formula & symmetry & case & method & remark & result & measured \\
\hline
YOF & Pnma & native fluorine interstitial (Fᵢ) & r2SCAN with HSE06 band edges & further charges may be stable & number of unpaired electrons (q = 0) 1; number of unpaired electrons (q = -1) 0.00 & - \\
h-BN & P63/mmc & C on B's site next to N on B's site & r2SCAN & the host may rearrange around N_B(-1) & binding energy (energy cost of separating the pair) for (C_B–N_B)⁻¹ formed from C_B⁰ + N_B⁻¹ 1.30 eV & - \\
Ti4ON3 & Pm-3m & dilute Ba solute on Ti's site & r2SCAN & with a chemical potential of -1.0 eV for the replaced atom & solution energy E_sol (elemental solute reference) 5.85 eV & - \\
Ba₃CdTa₂O₉ & P3̄m1 & nitrogen-on-oxygen substitution (NO), Wyckoff position 3e (0.5, 0, 0), at the chemical potential limit most favorable to the defect & r2SCAN with HSE06 band edges & further charges may be stable & defect formation energy E^f for a mid-gap Fermi level 2.36 eV & - \\
SrNi2F6 & P-31m & (10-11) surface, ending in F over F and Ni & r2SCAN+U & - & computed Eg,surf 4.45 eV & - \\
YAuS₂ & R3̄m & interstitial hydrogen (Hᵢ), at the allowed chemical potentials that minimize its formation energy & r2SCAN+rVV10 with HSE06 band edges & further charges may be stable & defect formation energy E^f for a mid-gap Fermi level 1.59 eV & - \\
MoTe₂ & Cmce & (001) surface, outermost layer Te, subsurface Mo, pattern: 2 of 2 that end so, from the bulk band edges & HSE06 & - & IP 5.15 eV & MoTe2 (P63/mmc): ionisation energy 4.9 eV ((0001) face, photoemission) \\
Mg₃NiO₄ & Pm3̄m & (310) surface, outermost layer a half layer of Mg₂O₂, subsurface MgO (out of MgNiO₂) and Mg₂O₂, from the bulk band edges & r2SCAN+U & - & CBM depth below vacuum 1.27 eV & - \\
KCu₄AsS₄ & P2₁ & vacancy on the arsenic sublattice (VAs) & HSE06 & further charges may be stable & (+1/-2) CTL above the VBM 1.12 eV; (+1/-2) CTL below the CBM 1.12 eV; (-2/-3) CTL above the VBM 1.43 eV; (-2/-3) CTL below the CBM 0.82 eV & - \\
Ag₂CdSnS₄ & I4̄2m & nitrogen-on-sulfur substitution (NS) & HSE06 & - & (0/-1) CTL above the VBM 0.65 eV; (0/-1) CTL below the CBM 0.66 eV & - \\
La4SiO8 & Pnma & As on Si's site & r2SCAN with HSE06 band edges & - & (+1/-1) CTL above the VBM 3.11 eV; (+1/-1) CTL below the CBM 2.59 eV; (-1/-3) CTL above the VBM 4.28 eV; (-1/-3) CTL below the CBM 1.42 eV & - \\
ZrS2 & R-3m & interstitial Li & r2SCAN+rVV10 with HSE06 band edges & - & (+1/0) CTL above the VBM 1.62 eV; (+1/0) CTL below the CBM 0.02 eV & - \\